DFT results

According to rev-vdW-DF2, atomic F adsorbed on Si-terminated IrSi(011) (axes b < a < c) precovered with 10.2 F per nm² (1.57 nm² cell) (remark: the surface itself rearranges; the layer rearranges into a lower form than its reference; an adsorbed state may be short-lived; the layer has a lower arrangement that the search missed; the search may have missed a lower arrangement of the layer; may include a further rebuilding of the surface) has a net Bader charge of the adsorbate of -0.82 e, a ΔΦ_ads of 0.14 eV and a highest adsorbate normal-mode frequency (harmonic approximation) of 666 cm⁻¹.

According to rev-vdW-DF2, SiH3CH3 adsorbed on Ru/Si-terminated CsCl-type RuSi(110) precovered with 8.2 CH3 per nm² (0.97 nm² cell) (remark: the surface itself rearranges; the layer rearranges into a higher form than its reference, and a lower one may exist) has a net Bader charge of the adsorbate of 0.11 e, a ΔΦ_ads of -0.08 eV and a highest adsorbate normal-mode frequency (harmonic approximation) of 3058 cm⁻¹.

At the rev-vdW-DF2 level, H adatom on Ir(211) already carrying 9.1 CO species/nm² (1.09 nm² cell) shows a net Bader charge of the adsorbate of -0.10 e, a ΔΦ_ads of -0.02 eV and a highest adsorbate normal-mode frequency (harmonic approximation) of 1406 cm⁻¹.

According to r²SCAN+rVV10, Ti(NMe2)4 adsorbed on bare Ta(110) (coverage 0.81 per nm², intact) has a net Bader charge of the adsorbate of -0.84 e and a change in work function on adsorption (ΔΦ) of -1.76 eV.

At the rev-vdW-DF2 level, CH3CHOH on the Ru(0001) surface at a p-cymene precoverage of 0.6 molecules nm⁻² (1.59 nm² cell, cymene: p-cymene) shows a net Bader charge of the adsorbate of -0.26 e, a ΔΦ_ads of -0.20 eV and a highest adsorbate normal-mode frequency (harmonic approximation) of 3434 cm⁻¹.

At the rev-vdW-DF2 level, ring fragment cyclo[CH2CH2CHCHCH] adsorbed on the Al-terminated Ni2Al3(10-11) facet shows a net Bader charge of the adsorbate of -1.95 e, an adsorption-induced work function shift Δφ for a surface area of 1.21 nm² per adsorbate of 0.10 eV and a highest adsorbate normal-mode frequency (harmonic approximation) of 2959 cm⁻¹.

At the rev-vdW-DF2 level, SiH2CH3 adsorbed on Si-terminated MnP-type RhSi(011) (axes b < a < c) precovered with 8.8 CH3 per nm² (1.58 nm² cell) (remark: the layer rearranges into a lower form than its reference; the search may have missed a lower arrangement of the layer) shows a net Bader charge of the adsorbate of 0.23 e, a ΔΦ_ads of -0.12 eV and a highest adsorbate normal-mode frequency (harmonic approximation) of 3052 cm⁻¹.

According to r²SCAN+rVV10, TaCl5 on a (2×1)-O overlayer at threefold hollows on W(110), θ_O = 1/2 ML (coverage 0.88 per nm², intact) (remark: at best metastable, as a reacted form is lower in r2SCAN+rVV10) has a net Bader charge of the adsorbate of -0.13 e and a change in work function on adsorption (ΔΦ) of -0.18 eV.

At the r²SCAN+rVV10 level, Zr(NEtMe)4 adsorbed on bare Al(111) (coverage 0.69 per nm², intact) (remark: some Bader basins are ill defined) shows a net Bader charge of the adsorbate of -0.60 e.

According to rev-vdW-DF2, single Cl atom on RhAl(110) (Al/Rh termination) with 4.9 preadsorbed AlCl per nm² (1.01 nm² cell) (remark: an adsorbed state may be short-lived) has a net Bader charge of the adsorbate of -0.70 e, a ΔΦ_ads of -0.67 eV and a highest adsorbate normal-mode frequency (harmonic approximation) of 217 cm⁻¹.

At the rev-vdW-DF2 level, an adsorbed W atom on Si-terminated tetragonal WSi2(112) in the presence of preadsorbed F (14.5 atoms nm⁻²) (1.24 nm² cell) (remark: the surface itself rearranges; the layer rearranges into a lower form than its reference; an adsorbed state may be short-lived; the layer has a lower arrangement that the search missed; may include a further rebuilding of the surface) shows a net Bader charge of the adsorbate of 0.81 e, a ΔΦ_ads of -0.18 eV and a highest adsorbate normal-mode frequency (harmonic approximation) of 196 cm⁻¹.

According to r²SCAN+rVV10, ethanol on bare IrO2(110) (coverage 0.83 per nm², intact) (remark: the thin slab distorts; at best metastable, as a reacted form is lower in r2SCAN+rVV10) has a net Bader charge of the adsorbate of 0.26 e and a change in work function on adsorption (ΔΦ) of -0.90 eV.

According to rev-vdW-DF2, MoCp2Cl2 adsorbed on Mo(110) precovered with 14.3 Zn per nm² (1.75 nm² cell) has a net Bader charge of the adsorbate of -0.17 e, a ΔΦ_ads of -1.53 eV and a highest adsorbate normal-mode frequency (harmonic approximation) of 3186 cm⁻¹.

According to rev-vdW-DF2, Rh(EtCp)(cod) adsorbed on Rh(111) precovered with 7.6 O per nm² (1.57 nm² cell, cod: 1,5-cyclooctadiene) (remark: includes a transfer of charge that depends on the cell, and is probably overstated; the layer has a lower arrangement that the search missed; the search may have missed a lower arrangement of the layer) has a net Bader charge of the adsorbate of 0.60 e, a ΔΦ_ads of -1.75 eV and a highest adsorbate normal-mode frequency (harmonic approximation) of 3151 cm⁻¹.

At the rev-vdW-DF2 level, ring fragment cyclo[CH(SiCl)CHCHCHCH] adsorbed on the Si-terminated Mo5Si3(110) facet shows a net Bader charge of the adsorbate of -1.14 e, an adsorption-induced work function shift Δφ for a surface area of 1.01 nm² per adsorbate of -0.35 eV and a highest adsorbate normal-mode frequency (harmonic approximation) of 3096 cm⁻¹.

According to rev-vdW-DF2, SiClF* on Si-terminated HfSi(210) (cell axes b < c < a) has a net Bader charge of the adsorbate of -0.53 e, an adsorption-induced work function shift Δφ for a surface area of 1.07 nm² per adsorbate of 0.38 eV and a highest adsorbate normal-mode frequency (harmonic approximation) of 807 cm⁻¹.